Calculated properties

r2SCAN ΔSCF on r2SCAN+rVV10 geometries predicts that an Al atom (in CH3AlCl; bonded to C and Cl, and to 2 O of the surface) of the adsorbed product of the step O-H* + AlMe2Cl → O-AlMeCl* + CH4 on (0001)-oriented hexagonal La₂O₃ with a hydroxylated surface carrying 10.0 OH sites per nm² (coverage 0.83 per nm²) (remark: not checked against measurements; one of several forms of this termination; the surface is metastable, as it has a lower form; the product may have lower forms; a little less sure, as it converged slowly) has an Al 2p3/2 photoelectron binding-energy shift ΔEb, taking Al bonded to 2 C and Cl in gaseous AlCl(CH3)2 as zero of -3.26 eV and a ΔBE_final(Al 2p3/2) vs. gas-phase AlMe2Cl, Al with 2 C and Cl neighbours of -1.27 eV. r2SCAN-D4//ωB97X-D3(BJ) predicts that the gas-phase conversion of In(CH₃)₃ to In(CH₃CH₂O)(CH₃)₂ via protonolysis by CH₃CH₂OH with release of CH₄ has a ΔrH(298 K) of -80.6 kJ/mol. ωB97M-V/SMD//B3LYP-D4 gives the aqueous cleavage of the Si-O bond of Si(CF₃)(OH)₂-OSiH₃ (a cluster model of a low-k film or a silane's monolayer) by HF₂⁻ (3 further explicit waters, etchant at 1 mol/L, associative path) (remark: this method missed its lab check) an electronic energy of the pre-reaction complex with respect to the separated reactants of -61.7 kJ/mol, an electronic energy of transition state 1 (silicon–fluorine bond formation) referenced to the infinitely separated reactants of -61.1 kJ/mol, an electronic energy change from the separated reactants to the first intermediate (adduct) of -92.1 kJ/mol, a relative electronic energy of the second intermediate (adduct, separated reactants set to zero) of -68.6 kJ/mol, an electronic energy of the silicon–oxygen bond cleavage transition state (TS3) referenced to the infinitely separated reactants of -57.4 kJ/mol and a product complex (PC) electronic energy relative to infinitely separated reactants of -108.4 kJ/mol. HSE06 gives Sb on Ga's site in zinc-blende GaSb (F-43m) (net spin 0 μB at charge +2 and 1 μB at charge +1) (remark: such barriers missed their lab check, and real ones can be far lower) a non-radiative electron-capture barrier by Marcus theory, starting from charge state +2 of 0.28 eV, a classical thermal barrier for hole capture from the 1D configuration-coordinate model, starting charge state +1 of 0.22 eV and a Marcus-theory energy barrier to hole capture, initial charge +1 of 0.22 eV. binary-encounter-Bethe (BEB) theory on G0W0 levels//ωB97X-D3(BJ) predicts that gaseous Ti(CH2tBu)Cl3 (name: trichloro(neopentyl)titanium) (remark: not checked against measurements) has a total electron ionization cross section at 12 eV of 0.281 Å², a total electron ionization cross section at 15 eV of 3.45 Å², a total electron ionization cross section at 20 eV of 10.2 Å², a total electron ionization cross section at 30 eV of 19.4 Å², a total electron ionization cross section at 50 eV of 26.7 Å² and a total electron ionization cross section at 70 eV of 28.0 Å². TASK on r2SCAN+rVV10 geometries predicts that a polar orthorhombic Hf₀.₅Zr₀.₅O₂(001) thin film (space group Pca2_1) with silicon-terminated CoSi₂(001) top and bottom electrodes shorted together (8 cation planes thick, ordered alloy, fluorite-type CoSi2 strained to fit the film, abrupt single-domain model, polarization counted from cubic fluorite, with 1/2 O added and 1/2 H added for each outermost cation at its top interface, polarized toward the top interface) (remark: not checked against measurements; the electrode is strained by up to 5.1%; an electrode reconstructed; electrons in the film probably pin an interface's barrier) has a change in conduction band offset at the top electrode relative to the stoichiometric interface of -1.40 eV. GGA-PBEsol gives the band of the bend of CH bonded to two C and Hf (the 5th highest in wavenumber of 6 such; 2 modes per cell) at the reacting site after the step HfCp(NMe2)3 → Hf(C5H5)(NMe2)2* + NMe2* on clean p(2×2)-reconstructed Si(100) surface with asymmetric dimers (1.2 nm² cell) (remark: not checked against measurements; the product may have lower forms; rough, from few k-points) an IR intensity per cell summed over both in-plane directions of 73 km/mol. r²SCAN gives a TiO₂(111) slab (No. 136) (rutile-type structure, 15.3 Å slab, relaxed in the 1×1 cell, a corrugated cut whose sides interlock by 0.24 Å, with O outermost on both sides, on one of the slab's two faces, for the outermost O atom) (remark: may depend on the slab's thickness; the clean faces are a reconstruction, which may need heat to form) a Δz from the ideal bulk site (positive outward, lowest of 2 distinct values) of 0.11 Å, an outward relaxation from the bulk-terminated position, larger of 2 distinct values of 0.18 Å, an in-plane displacement from the bulk position, smallest of 2 distinct values of 0.15 Å, an in-plane displacement from the bulk position, larger of its 2 distinct values of 0.72 Å, a q_Bader (lower of 2 distinct values) of -1.09 e and a net Bader charge, the higher of its 2 different values of -0.84 e. r2SCAN+rVV10 gives the band of the Hf-N stretch of N bonded to two C, Hf and Zn (mixed with the skeletal bend at N bonded to two C, Hf and Zn; skeletal bend at Zn bonded to N and three O; one mode per cell) at the reacting site after the step Zn-O-H* + Hf(NMe2)4 → Zn-O-Hf(NMe2)3* + HNMe2 (earlier: ZnMe2 binds at O-H and loses Me as CH4, then H2O replaces the grafted group's Me with OH, releasing CH4) on α-cristobalite SiO₂(101) with a single-silanol density of 4.9 nm⁻² (1.6 nm² cell) (remark: the product may have lower forms) an avg. bond length (stretching bonds) of 2.171 Å, a Cartesian IFC between the bonded atoms in the bond direction of 9.8 eV/Å² and a share of the assigned vibration in the band of 27 %. r2SCAN+rVV10 gives a free-standing (101) film of 5 cation layers cut from tetragonal (P42/nmc) HfO2 (indexed on a 3.6 × 3.6 × 5.2 Å cell, with 1 HF taken up on each face per 45 Å² cell) (remark: not checked against measurements; the bare film is only metastable) an adsorption energy per HF relative to the bare film (negative if favorable) of -2.480 eV. HSE06 gives a Si dangling bond (backed by two Si and one Ge, a model of the Pb1 centre) with added S near the interface of SiO₂ on fully strained Si₀.₇₅Ge₀.₂₅(001) (a∥ = a_Si) (1.0 Å into the Si0.75Ge0.25 from interface 1) (remark: one site in one model; the passivant also bonds to other atoms; its rebonding leaves an atom further out short of a bond; its depth differs with its charge; this method missed its lab check) an isotropic Ge-73 hyperfine coupling constant of the atom with the largest spin density, charge state 0 of -137.3 MHz. rev-vdW-DF2 with HSE06 band edges predicts that a Bi substitutional on Hf (BiHf) in ordered Hf₀.₅Zr₀.₅O₂ (No. 4) (an ordered alloy, with the pure elements as reservoirs) (remark: not checked against measurements) has a defect formation energy with EF halfway between the VBM and CBM of 7.52 eV and a favoured charge state with the Fermi energy at the middle of the band gap of -1 e.